According to vdW-DF2, SiMe3Cl adsorbed on bare β-Mo2N(001) (undissociated, 0.69 molecules/nm²) (remark: the same calculation in r2SCAN+rVV10 missed its lab check; the surface is metastable, as it has a lower form; at best metastable, as a reacted form is lower in r2SCAN+rVV10) has an adsorption energy (negative if bound) of -0.62 eV.
At the CCSD(T)-corrected RPA+rSE//r²SCAN+rVV10 level, HCl adsorbed on α-quartz SiO2(0001) with 9.7 geminal silanols per nm² (coverage 0.70 per nm², intact) (remark: not checked against measurements) shows an adsorption energy (negative if bound) of -0.20 eV.
According to HSE06-D3//r²SCAN+rVV10, TaCl5/β-Ga2O3(010) (clean surface) (undissociated, 0.73 molecules/nm²) (remark: not checked against measurements; partly dissociated, with a bond stretched by over 18%; the surface is metastable, as it has a lower form; at best metastable, as a reacted form is lower in r2SCAN+rVV10) has an adsorption energy (negative if bound) of -3.93 eV.
At the ωB97M-V//r²SCAN+rVV10 level, H2O2 on hydroxylated m-HfO2 (-111) with 2.3 on-top OH, 2.3 bridging OH and 2.3 co-adsorbed H2O molecules per nm² (undissociated, 0.76 molecules/nm²) (remark: not checked against measurements) shows an adsorption energy (negative if bound) of -1.30 eV.
At the optB88-vdW//rev-vdW-DF2 level, CO2 adsorbed on Si-terminated ZrSi2(021) (axes c < a < b) (remark: the same calculation in rev-vdW-DF2 missed its lab check) shows an adsorption energy (negative if bound) of -0.81 eV and a formation energy (against H2O(g), CH4(g) and H2(g)) of 1.07 eV.
According to RPBE-D3//r²SCAN+rVV10, dicobalt hexacarbonyl tert-butylacetylene adsorbed on Si(111), with one H on each top Si atom (undissociated, 0.87 molecules/nm²) (remark: not checked against measurements) has an adsorption energy (negative if bound) of -0.66 eV.
At the RPBE-D3//r²SCAN+rVV10 level, HBr on bare alpha-MoO3(010) (undissociated, 0.77 molecules/nm²) (remark: not checked against measurements) shows an adsorption energy (negative if bound) of -0.16 eV.
According to optB88-vdW//rev-vdW-DF2, C2H2 adsorbed on Si-precovered Ir(111) with 16.5 Si atoms per nm² (lateral cell area: 1.03 nm²) (remark: the same calculation in rev-vdW-DF2 missed its lab check on clean surfaces; the surface itself rearranges; the layer has a lower arrangement that the search missed; the layer is metastable) has an adsorption energy (negative if bound) of -3.29 eV and a change in adsorption energy from the clean surface (positive if weaker) of -0.39 eV.
At the r²SCAN+rVV10//rev-vdW-DF2 level, CpH adsorbed on Mo/Si-terminated tetragonal MoSi2(110) (remark: the same calculation in rev-vdW-DF2 missed its lab check) shows an adsorption energy (negative if bound) of -1.93 eV and a formation energy (against CH4(g) and H2(g)) of 4.84 eV.
At the RPA@PBEsol//r²SCAN+rVV10 level, the HCl adsorption complex on clean Ru(0001) (undissociated, 0.99 molecules/nm²) (remark: not checked against measurements; at best metastable, as a reacted form is lower in r2SCAN+rVV10) shows an adsorption energy (negative if bound) of -0.22 eV.
At the r²SCAN+rVV10 level, NO on the clean Ti-terminated TiN(111) surface (undissociated, 1.08 molecules/nm²) (remark: this method missed its lab check; the slab's magnetism is unchecked; the slab's magnetism is probably much exaggerated) shows an adsorption energy (negative if bound) of -5.47 eV.
According to rev-vdW-DF2, CH3 adsorbed on Si-terminated IrSi(011) (axes b < a < c) (remark: this method missed its lab check) has an adsorption energy (negative if bound) of -2.70 eV and a formation energy (against CH4(g) and H2(g)) of -0.24 eV.
According to r²SCAN+rVV10, HfCl4 on the bare (101) surface of anatase TiO2 (undissociated, 0.86 molecules/nm²) (remark: not checked against measurements) has an adsorption energy (negative if bound) of -2.64 eV.
At the r²SCAN+rVV10//rev-vdW-DF2 level, a NH3 surface species on C54-TiSi2(131) with Si and Ti in the outermost layer (axis lengths a < b < c) (remark: the same calculation in rev-vdW-DF2 missed its lab check) shows an adsorption energy (negative if bound) of -1.57 eV.
At the ωB97M-V//r²SCAN+rVV10 level, WF6 adsorbed on amorphous InGaZnO4 with 6.9 OH per nm² (coverage 0.86 per nm², intact) (remark: not checked against measurements; one small patch, and a learned potential made the glass; the surface is metastable, as it has a lower form; a bond of the surface opens) shows an adsorption energy (negative if bound) of -2.16 eV.
At the optB88-vdW//rev-vdW-DF2 level, HCHO on the Sc/Si-terminated ScSi(010) surface (c < a < b setting) (remark: the same calculation in rev-vdW-DF2 missed its lab check) shows an adsorption energy (negative if bound) of -2.22 eV and a formation energy (against CH4(g), H2O(g) and H2(g)) of 0.05 eV.
According to RPBE//rev-vdW-DF2, CH2CHCHCCH2 adsorbed on Ni/Si-terminated NiSi(010) (axes b < a < c) (remark: the same calculation in rev-vdW-DF2 missed its lab check) has an adsorption energy (negative if bound) of -1.93 eV and a formation energy (against CH4(g) and H2(g)) of 5.61 eV.
According to optB88-vdW//rev-vdW-DF2, atomic I adsorbed on Si-terminated CoSi2(111) precovered with 16.1 Si per nm² (1.12 nm² cell) (remark: the same calculation in rev-vdW-DF2 missed its lab check on clean surfaces) has an adsorption energy (negative if bound) of -2.56 eV and a change in adsorption energy from the clean surface (positive if weaker) of -0.10 eV.
At the RPBE//rev-vdW-DF2 level, atomic F adsorbed on Mo(110) precovered with 6.2 I per nm² (1.12 nm² cell) (remark: the same calculation in rev-vdW-DF2 missed its lab check on clean surfaces) shows an adsorption energy (negative if bound) of -4.25 eV and a change in adsorption energy from the clean surface (positive if weaker) of 0.37 eV.
At the ωB97M-V//r²SCAN+rVV10 level, atomic Cl adsorbed on a free monolayer of h-BN (coverage 0.74 per nm²) (remark: not checked against measurements) shows an adsorption energy (negative if bound) of -0.37 eV and an adsorption energy (against half a free Cl2 molecule) of 0.88 eV.
At the HSE06-D3//r²SCAN+rVV10 level, HF on an initially clean (110) surface of InP (undissociated, 0.68 molecules/nm²) (remark: the same calculation in r2SCAN+rVV10 missed its lab check) shows an adsorption energy (negative if bound) of -0.59 eV.
According to RPBE-D3//r²SCAN+rVV10, NH3 on an AlN(10-10) slab terminated by one NH2 per top Al atom and one H per top N atom (undissociated, 1.08 molecules/nm²) (remark: not checked against measurements) has an adsorption energy (negative if bound) of -0.34 eV.
According to rev-vdW-DF2, SiH3N(CH3)2 adsorbed at the Ni-terminated (100) face of δ-Ni2Si, with axes b < a < c (remark: this method missed its lab check; some starts fell apart, so it may be short-lived) has an adsorption energy (negative if bound) of -2.26 eV and a formation energy (against CH4(g), NH3(g), SiH4(g) and H2(g)) of -0.64 eV.
At the rev-vdW-DF2//r²SCAN+rVV10 level, CF4 adsorbed on an isolated graphene sheet (undissociated, 0.77 molecules/nm²) (remark: not checked against measurements) shows an adsorption energy (negative if bound) of -0.17 eV.
At the ωB97M-V//r²SCAN+rVV10 level, MgCp2 adsorbed on amorphous Al2O3 with 7.2 OH per nm² (coverage 0.90 per nm², intact) (remark: not checked against measurements; partly dissociated, with a bond stretched by over 18%; one small patch, and a learned potential made the glass; the surface is metastable, as it has a lower form; a bond of the surface opens) shows an adsorption energy (negative if bound) of -1.78 eV.
At the optB88-vdW//rev-vdW-DF2 level, CH3C(CH3)O adsorbed on Rh(111) (remark: the same calculation in rev-vdW-DF2 missed its lab check) shows an adsorption energy (negative if bound) of -0.93 eV and a formation energy (against CH4(g), H2O(g) and H2(g)) of 1.88 eV.
At the r²SCAN+rVV10//rev-vdW-DF2 level, cyclo-[C(CHCH3)CHCHCHCH] on Al-terminated RuAl(100) (remark: the same calculation in rev-vdW-DF2 missed its lab check) shows an adsorption energy (negative if bound) of -2.63 eV and a formation energy (against CH4(g) and H2(g)) of 6.71 eV.
At the rev-vdW-DF2 level, Al/Ir-terminated IrAl(110) with adsorbed AlCl2I (remark: this method missed its lab check) shows an adsorption energy (negative if bound) of -2.71 eV and a formation energy (against Al(s), HCl(g), HI(g) and H2(g)) of -5.61 eV.
According to rev-vdW-DF2, Al(CH3)2F adsorbed on an aluminum-terminated γ-TiAl(110) slab (remark: this method missed its lab check) has an adsorption energy (negative if bound) of -1.40 eV and a formation energy (against Al(s), CH4(g), HF(g) and H2(g)) of -1.49 eV.
At the ωB97M-V//r²SCAN+rVV10 level, PH3 adsorbed on hydroxylated rutile SnO2(110), with 4.7 terminal OH and 4.7 bridging OH per nm² (undissociated, 0.78 molecules/nm²) (remark: not checked against measurements; depends on the slab's thickness) shows an adsorption energy (negative if bound) of -0.28 eV.
At the RPBE-D3//r²SCAN+rVV10 level, OH adsorbate on dimerized Si0.5Ge0.5(100), 2×1 reconstruction, every dimer atom carrying exactly one H (undissociated, 0.82 molecules/nm²) (remark: not checked against measurements; one random arrangement of the alloy; a bond of the surface opens) shows an adsorption energy (negative if bound) of -2.69 eV.
At the RPBE-D3//r²SCAN+rVV10 level, pyridine adsorbed on bare bixbyite In2O3(111) (undissociated, 0.56 molecules/nm²) shows an adsorption energy (negative if bound) of -1.07 eV.